Computed values

| Compound | Method | Result |
|---|---|---|
| Ti3Al (10-10) on BaS (100) | r2SCAN+rVV10 | shortest distance across the interface 2.47 Å; interface dipole 1.41 eV |
| ZrSi2 (010) on PrAlO3 (01-12), coincidence cell 3 | r2SCAN+rVV10 | shortest distance across the interface 1.98 Å |
| Ru (0001) on SbI3 (0001) | r2SCAN+rVV10 | shortest distance across the interface 2.66 Å; interface dipole 0.421 eV |
| TiN (100) on BaAgP (10-10) | r2SCAN+rVV10 | shortest distance across the interface 2.34 Å; interface dipole -0.390 eV |
| Sn (100) on Ge3N4 (10-10) | r2SCAN+rVV10 | shortest distance across the interface 2.07 Å; interface dipole -0.829 eV |
| Au (100) on YSF (0001), coincidence cell 4 | r2SCAN+rVV10 | shortest distance across the interface 2.45 Å; interface dipole -1.31 eV |
| NiGe (101) on Ge (111) | r2SCAN+rVV10 | shortest distance across the interface 2.35 Å; interface dipole -0.214 eV |
| ZrH2 (101) on AgAlTe2 (103), coincidence cell 4 | r2SCAN+rVV10 | shortest distance across the interface 2.43 Å; interface dipole -0.952 eV |
| ThTe (111) on TiO2 (101) [P42/mnm] | r2SCAN+rVV10 | shortest distance across the interface 2.17 Å; interface dipole -1.78 eV |
| Fm-3m LaMg3(110) on F-43m BeSe(110) | r2SCAN+rVV10 | shortest distance across the interface 2.77 Å; interface dipole -0.395 eV |
| Sn (101) on ScB12 (110) | r2SCAN+rVV10 | shortest distance across the interface 2.32 Å |
| VTc (110) on ScTaO4 (110) | r2SCAN+rVV10 | shortest distance across the interface 1.95 Å; interface dipole 1.26 eV |
| Pt2Si (101) on LuPO4 (100) | r2SCAN+rVV10 | shortest distance across the interface 2.22 Å; interface dipole 0.219 eV |
| Ti2AlN (0001) on GaGeTe (0001) | r2SCAN+rVV10 | shortest distance across the interface 2.65 Å; interface dipole 0.657 eV |
| Ni2In3 (01-11) on YNiBi (110) | r2SCAN+rVV10 | shortest distance across the interface 2.62 Å; interface dipole 0.728 eV |
| Au (100) on Ag2ZnSiO4 (010) | r2SCAN+rVV10 | shortest distance across the interface 2.37 Å; interface dipole -0.258 eV |
| Cu (100) on Ca2Ge (001) | r2SCAN+rVV10 | shortest distance across the interface 2.61 Å; interface dipole 2.12 eV |
| Mo3Ga (111) on BaMg2As2 (0001) | r2SCAN+rVV10 | shortest distance across the interface 2.57 Å; interface dipole 0.890 eV |
| P63/mmc Ti2AlN(0001) on P-3m1 CaCd2P2(0001) | r2SCAN+rVV10 | shortest distance across the interface 2.54 Å; interface dipole 1.60 eV |
| Mn2Au (001) on BaBr2 (100), coincidence cell 2 | r2SCAN+rVV10 | shortest distance across the interface 2.63 Å; interface dipole 0.294 eV |
| P63/mmc BaAgSb(10-10) on Fd-3m Si(111) | r2SCAN+rVV10 | shortest distance across the interface 2.53 Å |
| PrCd (110) on BeF2 (10-11) | r2SCAN+rVV10 | shortest distance across the interface 2.52 Å; interface dipole 0.431 eV |
| R-3m CaCN2(01-12) on Pn-3m Cu2O(110) | r2SCAN+rVV10 | shortest distance across the interface 1.88 Å |
| TiN (100) on Ge2As2Te5 (0001) | r2SCAN+rVV10 | shortest distance across the interface 3.07 Å; interface dipole -1.40 eV |
| Ag (110) on Ag2SeO4 (011), coincidence cell 2 | r2SCAN+rVV10 | shortest distance across the interface 2.37 Å; interface dipole -1.29 eV |
| NbSe2 (0001) on Ba2TiO4 (010) | r2SCAN+rVV10 | shortest distance across the interface 3.00 Å; interface dipole 1.18 eV |
| Ag (100) on NdN (100) | r2SCAN+rVV10 | shortest distance across the interface 2.41 Å; interface dipole 1.53 eV |
| TiSi2 (001) [Fddd] on Si2N2O (110), coincidence cell 4 | r2SCAN+rVV10 | shortest distance across the interface 1.82 Å; interface dipole -0.611 eV |
| Co2FeGa (111) on c-BN (110) | r2SCAN+rVV10 | shortest distance across the interface 1.97 Å; interface dipole -0.896 eV |
| Bi4Se3 (0001) on BaBr2 (001) | r2SCAN+rVV10 | shortest distance across the interface 3.51 Å; interface dipole -0.0342 eV |
| ScRh3 (100) on KF (100) | r2SCAN+rVV10 | shortest distance across the interface 2.27 Å; interface dipole 4.26 eV |
| ScAl3 (100) on ZnF2 (110) | r2SCAN+rVV10 | shortest distance across the interface 1.87 Å; interface dipole -1.62 eV |